Compound, Case, Functional, Remark, Result
a-In-Zn-O (cation ratio In:Zn = 2:1), "O atom (bonded to 3 In and 1 Zn; 2.74 Å from the defect) at an O vacancy holding two H (charge 0; as two H on metals; the missing O was bonded to 3 In and 1 Zn; nearest metals In at 2.0 Å, In at 2.1 Å, In at 2.4 Å, Zn at 2.7 Å and In at 3.3 Å)", LAK on r²SCAN geometries, such values missed their lab check; a learned potential made the glass, oxygen-17 quadrupolar coupling C_Q 1.92 MHz
amorphous indium gallium zinc oxide with an atomic ratio of In:Ga:Zn = 1:3:6, "O atom (bonded to 1 In and 3 Zn; 2.81 Å from the defect) at an O vacancy with one H 3.6 Å away (charge -1; as H on metal; the missing O was bonded to 4 Zn; the metals nearest to the vacant site are Zn at 1.6 Å, In at 1.6 Å, Zn at 1.9 Å, Zn at 3.3 Å and Zn at 3.5 Å)", DFT-r2SCAN, "such values missed their lab check; a learned potential made the glass; metals trap two of the electrons, and in HSE06 such forms are almost never as stable as charge +1", oxygen-17 quadrupolar coupling C_Q -1.53 MHz; η (EFG) 0.67
amorphous Ga-Zn oxide (Ga:Zn = 5:1), "O atom (bonded to 2 Ga and 1 Zn; 2.88 Å from the defect) at an O vacancy (charge 0; the missing O was bonded to 3 Ga; nearest metals Ga at 1.5 Å, Ga at 1.6 Å, Ga at 2.1 Å, Ga at 3.6 Å and Ga at 3.7 Å)", HSE06 on r²SCAN geometries, such values missed their lab check; a learned potential made the glass, oxygen-17 quadrupolar coupling C_Q 5.78 MHz
a-In-Zn-O (cation ratio In:Zn = 1:2), "O atom (bonded to 4 Zn; 3.05 Å from the defect) at an O vacancy (charge 0; the missing O was bonded to 2 In and 2 Zn; nearest metals In at 1.8 Å, Zn at 1.8 Å, Zn at 2.5 Å, In at 2.7 Å and Zn at 3.1 Å)", LAK on r²SCAN geometries, such values missed their lab check; a learned potential made the glass, oxygen-17 quadrupolar coupling C_Q -3.66 MHz
amorphous indium gallium zinc oxide with an atomic ratio of In:Ga:Zn = 2:1:3, "O atom (bonded to 2 In and 1 Zn; 3.13 Å from the defect) at an O vacancy holding one H (charge +1; as H on metal; the missing O was bonded to 3 In; nearest metals In at 2.1 Å, In at 2.2 Å, In at 2.6 Å, Ga at 2.7 Å and Ga at 3.2 Å)", DFT-r2SCAN, such values missed their lab check; a learned potential made the glass, oxygen-17 quadrupolar coupling C_Q 3.08 MHz; η (EFG) 0.77
amorphous Ga-Zn oxide (Ga:Zn = 2:1), "O atom (bonded to 2 Ga and 1 Zn; 3.23 Å from the defect) at interstitial H (charge +1; as a hydroxyl; nearest metals Ga at 2.4 Å, Ga at 2.6 Å, Zn at 2.6 Å, Ga at 2.6 Å and Zn at 3.2 Å)", LAK on r²SCAN geometries, such values missed their lab check; a learned potential made the glass, oxygen-17 quadrupolar coupling C_Q 5.02 MHz
amorphous indium gallium zinc oxide with an atomic ratio of In:Ga:Zn = 5:1:6, "O atom (bonded to 2 In and 2 Zn; 3.66 Å from the defect) at an O vacancy holding two H (charge 0; as one H on metal and a hydroxyl; the missing O was bonded to 2 In and 1 Ga; nearest metals Ga at 1.9 Å, In at 2.3 Å, In at 2.5 Å, Zn at 3.2 Å and Zn at 3.8 Å)", DFT-r2SCAN, such values missed their lab check; a learned potential made the glass; it may ionize in a larger cell, oxygen-17 quadrupolar coupling C_Q -2.40 MHz; η (EFG) 0.60
amorphous indium gallium zinc oxide with an atomic ratio of In:Ga:Zn = 1:1:2, "O atom (bonded to 1 In and 3 Zn; 2.56 Å from the defect) at an O vacancy with one H 2.1 Å away (charge -1; as H on metal; the missing O was bonded to 1 Ga and 3 Zn; the metals nearest to the vacant site are Ga at 1.5 Å, Zn at 1.7 Å, Zn at 1.8 Å, Zn at 2.0 Å and Zn at 3.3 Å)", HSE06 on r²SCAN geometries, "such values missed their lab check; a learned potential made the glass; it may ionize in a larger cell; metals trap two of the electrons, and in HSE06 such forms are almost never as stable as charge +1", oxygen-17 quadrupolar coupling C_Q -2.36 MHz
amorphous indium gallium zinc oxide with an atomic ratio of In:Ga:Zn = 3:2:1, "O atom (bonded to 2 In, 1 Ga and 1 Zn; 3.68 Å from the defect) at an O vacancy holding two H (charge +2; as one H on metal and a hydroxyl; the missing O was bonded to 2 In and 2 Ga; nearest metals Ga at 1.7 Å, In at 2.3 Å, In at 2.4 Å, Ga at 2.6 Å and In at 3.5 Å)", HSE06 on r²SCAN geometries, such values missed their lab check; a learned potential made the glass, oxygen-17 quadrupolar coupling C_Q -2.26 MHz
a-In-Zn-O (cation ratio In:Zn = 1:3), "O atom (bonded to 1 In and 3 Zn; 3.48 Å from the defect) at an O vacancy with one H 3.9 Å away (charge -1; as H on metal; the missing O was bonded to 1 In and 3 Zn; the metals nearest to the vacant site are Zn at 1.5 Å, Zn at 1.7 Å, Zn at 1.8 Å, Zn at 2.6 Å and Zn at 2.9 Å)", LAK on r²SCAN geometries, "such values missed their lab check; a learned potential made the glass; metals trap two of the electrons, and in HSE06 such forms are almost never as stable as charge +1; the sign means little, as η is near 1", oxygen-17 quadrupolar coupling C_Q -2.15 MHz
amorphous In-Ga-Zn oxide (In:Ga:Zn = 4:1:1), "O atom (bonded to 3 In; 2.63 Å from the defect) at an O vacancy holding one H (charge -1; as H on metal; the missing O was bonded to 1 In and 2 Ga; nearest metals Ga at 1.6 Å, In at 1.7 Å, Ga at 2.1 Å, In at 3.5 Å and In at 3.6 Å)", HSE06 on r²SCAN geometries, "such values missed their lab check; a learned potential made the glass; it may ionize in a larger cell; metals trap two of the electrons, and in HSE06 such forms are almost never as stable as charge +1", oxygen-17 quadrupolar coupling C_Q 5.02 MHz
a-In-Ga-O (cation ratio In:Ga = 1:2), "O atom (bonded to 2 Ga; 3.14 Å from the defect) at interstitial H (charge -1; as a hydroxyl; nearest metals Ga at 2.4 Å, In at 2.7 Å, Ga at 2.8 Å, Ga at 3.1 Å and Ga at 3.2 Å)", HSE06 on r²SCAN geometries, "such values missed their lab check; a learned potential made the glass; metals trap two of the electrons, and in HSE06 such forms are almost never as stable as charge +1; includes a lasting rearrangement of the glass", oxygen-17 quadrupolar coupling C_Q -5.93 MHz
amorphous In2O3, "O atom (bonded to 4 In at 2.14 to 2.33 Å), no defects, quench #5", DFT-r2SCAN, such values missed their lab check; a learned potential made the glass, oxygen-17 quadrupolar coupling C_Q -1.85 MHz; η (EFG) 0.33
a-In-Ga-O (cation ratio In:Ga = 1:5), "O atom (bonded to 1 In and 2 Ga at 1.81 to 2.30 Å), no defects, quench #3", DFT-r2SCAN, such values missed their lab check; a learned potential made the glass, oxygen-17 quadrupolar coupling C_Q 5.66 MHz; η (EFG) 0.44
non-crystalline InGaZnO4 formed by cooling at 270 kelvin per picosecond, "O atom (bonded to 2 In and 1 Zn; 3.45 Å from the defect) at an O vacancy with one H 3.5 Å away (charge -1; as H on metal; the missing O was bonded to 1 In and 3 Zn; the metals nearest to the vacant site are In at 1.6 Å, In at 1.8 Å, Zn at 2.0 Å, Zn at 3.6 Å and In at 3.9 Å)", DFT-r2SCAN, "such values missed their lab check; a learned potential made the glass; metals trap two of the electrons, and in HSE06 such forms are almost never as stable as charge +1; includes a lasting rearrangement of the glass", oxygen-17 quadrupolar coupling C_Q 3.60 MHz; η (EFG) 0.89
a-In-Zn-O (cation ratio In:Zn = 1:5), "O atom (bonded to 2 In and 2 Zn; 3.73 Å from the defect) at interstitial H (charge -1; as a hydroxyl; nearest metals Zn at 2.4 Å, Zn at 2.4 Å, Zn at 2.5 Å, Zn at 2.6 Å and Zn at 2.6 Å)", HSE06 on r²SCAN geometries, "such values missed their lab check; a learned potential made the glass; it may ionize in a larger cell; metals trap two of the electrons, and in HSE06 such forms are almost never as stable as charge +1; includes a lasting rearrangement of the glass", oxygen-17 quadrupolar coupling C_Q 2.97 MHz
amorphous In-Ga oxide (In:Ga = 2:1), "O atom (bonded to 4 In; 3.79 Å from the defect) at interstitial H (charge +1; as a hydroxyl; nearest metals In at 2.5 Å, In at 2.6 Å, In at 2.7 Å, In at 2.7 Å and Ga at 3.2 Å)", LAK on r²SCAN geometries, such values missed their lab check; a learned potential made the glass, oxygen-17 quadrupolar coupling C_Q 2.08 MHz
amorphous indium gallium zinc oxide with an atomic ratio of In:Ga:Zn = 2:1:2, "O atom (neighbours Ga at 1.91 Å (which has 4 O), In at 2.20 Å (5 O), In at 2.30 Å (6 O), In at 2.50 Å (6 O); 2.46 Å from the defect) at an O vacancy holding one H (charge +1; as H on metal; the missing O was bonded to 2 In and 1 Ga; nearest metals In at 2.0 Å, Ga at 2.0 Å, In at 2.1 Å, Ga at 3.2 Å and Zn at 3.6 Å)", HSE06 on r²SCAN geometries, such values missed their lab check; a learned potential made the glass; includes a lasting rearrangement of the glass, oxygen-17 quadrupolar coupling C_Q -2.46 MHz; η (EFG) 0.35
amorphous In-Ga-Zn oxide (In:Ga:Zn = 2:3:1), "O atom (bonded to 3 Ga; 3.84 Å from the defect) at interstitial H (charge -1; as a hydroxyl; nearest metals Ga at 2.3 Å, Ga at 2.3 Å, Ga at 2.7 Å, In at 2.8 Å and In at 2.9 Å)", HSE06 on r²SCAN geometries, "such values missed their lab check; a learned potential made the glass; metals trap two of the electrons, and in HSE06 such forms are almost never as stable as charge +1", oxygen-17 quadrupolar coupling C_Q 5.85 MHz
a-In-Ga-O (cation ratio In:Ga = 1:1), "O atom (bonded to 2 In and 1 Ga; 3.49 Å from the defect) at an O vacancy holding two H (charge +2; as one H on metal and a hydroxyl; the missing O was bonded to 3 Ga; nearest metals Ga at 1.9 Å, Ga at 2.0 Å, Ga at 2.4 Å, In at 3.3 Å and Ga at 3.3 Å)", LAK on r²SCAN geometries, such values missed their lab check; a learned potential made the glass, oxygen-17 quadrupolar coupling C_Q 4.43 MHz
amorphous indium gallium zinc oxide with an atomic ratio of In:Ga:Zn = 5:1:3, "O atom (bonded to 1 Ga and 3 Zn at 1.87 to 2.11 Å), no defects, quench #5", HSE06 on r²SCAN geometries, "such values missed their lab check; a learned potential made the glass; the sign means little, as η is near 1", oxygen-17 quadrupolar coupling C_Q -2.90 MHz
amorphous indium gallium zinc oxide with an atomic ratio of In:Ga:Zn = 3:1:1, "O atom (bonded to 1 In and 2 Ga at 1.86 to 2.05 Å), no defects, quench #7", DFT-r2SCAN, such values missed their lab check; a learned potential made the glass, oxygen-17 quadrupolar coupling C_Q 6.06 MHz; η (EFG) 0.47
amorphous Ga-Zn oxide (Ga:Zn = 1:5), "O atom (bonded to 1 Ga and 2 Zn at 1.82 to 1.93 Å), defect-free, quenched sample 5", HSE06 on r²SCAN geometries, such values missed their lab check; a learned potential made the glass, oxygen-17 quadrupolar coupling C_Q 6.10 MHz
amorphous indium gallium zinc oxide with an atomic ratio of In:Ga:Zn = 10:1:1, "O atom (bonded to 4 In; 3.24 Å from the defect) at an O vacancy holding two H (charge 0; as two H on metals; the missing O was bonded to 3 In and 1 Ga; nearest metals Ga at 1.8 Å, In at 2.3 Å, In at 2.4 Å, In at 2.5 Å and In at 3.6 Å)", LAK on r²SCAN geometries, "such values missed their lab check; a learned potential made the glass; includes a lasting rearrangement of the glass; the sign means little, as η is near 1", oxygen-17 quadrupolar coupling C_Q -2.52 MHz
amorphous In-Ga-Zn oxide (In:Ga:Zn = 1:4:1), "O atom (bonded to 1 In, 1 Ga and 1 Zn; 3.29 Å from the defect) at interstitial H (charge -1; as H on metal; nearest metals Zn at 1.7 Å, Zn at 1.7 Å, Ga at 2.6 Å, Ga at 3.1 Å and In at 3.3 Å)", DFT-r2SCAN, such values missed their lab check; a learned potential made the glass; usually not the lowest form at this charge, oxygen-17 quadrupolar coupling C_Q 3.67 MHz; η (EFG) 0.48
amorphous indium gallium zinc oxide with an atomic ratio of In:Ga:Zn = 1:1:4, "O atom (bonded to 1 Ga and 2 Zn; 3.61 Å from the defect) at interstitial H (charge +1; as a hydroxyl; nearest metals Zn at 2.4 Å, In at 2.5 Å, Zn at 2.5 Å, In at 2.6 Å and Zn at 2.7 Å)", LAK on r²SCAN geometries, such values missed their lab check; a learned potential made the glass; includes a lasting rearrangement of the glass, oxygen-17 quadrupolar coupling C_Q 3.77 MHz
amorphous Ga2O3, "O atom (bonded to 3 Ga; 2.48 Å from the defect) at interstitial H (charge -1; as H on metal; nearest metals Ga at 1.5 Å, Ga at 2.5 Å, Ga at 2.8 Å, Ga at 3.0 Å and Ga at 3.2 Å)", LAK on r²SCAN geometries, such values missed their lab check; a learned potential made the glass; usually not the lowest form at this charge; includes a lasting rearrangement of the glass, oxygen-17 quadrupolar coupling C_Q 5.59 MHz
amorphous In-Ga-Zn oxide (In:Ga:Zn = 1:2:1), "O atom (bonded to 3 In and 1 Zn; 3.31 Å from the defect) at an O vacancy holding one H (charge +1; as H on metal; the missing O was bonded to 1 In and 2 Zn; nearest metals Zn at 1.9 Å, In at 1.9 Å, Zn at 1.9 Å, Ga at 3.5 Å and Ga at 3.7 Å)", LAK on r²SCAN geometries, such values missed their lab check; a learned potential made the glass; includes a lasting rearrangement of the glass, oxygen-17 quadrupolar coupling C_Q 1.86 MHz
a-Ga-Zn-O (cation ratio Ga:Zn = 1:1), "O atom (bonded to 2 Ga and 1 Zn; 3.81 Å from the defect) at interstitial H (charge -1; as a hydroxyl; nearest metals Zn at 2.4 Å, Zn at 2.5 Å, Ga at 2.6 Å, Ga at 2.7 Å and Zn at 2.7 Å)", LAK on r²SCAN geometries, such values missed their lab check; a learned potential made the glass; metals trap two of the electrons; includes a lasting rearrangement of the glass, oxygen-17 quadrupolar coupling C_Q 4.95 MHz
amorphous indium gallium zinc oxide with an atomic ratio of In:Ga:Zn = 2:1:1, "O atom (bonded to 3 In and 1 Ga at 2.02 to 2.29 Å), no defects, quench #8", DFT-r2SCAN, "such values missed their lab check; a learned potential made the glass; the sign means little, as η is near 1", oxygen-17 quadrupolar coupling C_Q 2.10 MHz; η (EFG) 0.91
a-In-Zn-O (cation ratio In:Zn = 5:1), "O atom (bonded to 3 In; 3.11 Å from the defect) at interstitial H (charge +1; as a hydroxyl; nearest metals In at 2.6 Å, In at 2.7 Å, In at 2.7 Å, In at 2.8 Å and In at 2.8 Å)", DFT-r2SCAN, such values missed their lab check; a learned potential made the glass, oxygen-17 quadrupolar coupling C_Q 5.09 MHz; η (EFG) 0.27